{"formula": "hydrogen-passivated germanium (001) surface with 2×1 periodicity", "case": "reaction SiH3(g) + H* → SiH4(g) (abstraction by a radical) at a surface Ge atom, 2.56 nm² cell", "xc": "RPBE//r2SCAN+rVV10", "remark": "r2SCAN+rVV10 missed its lab check on barriers; no saddle was found", "overall barrier (largest rise from any state to a later one, desorption included) [eV]": 0.00}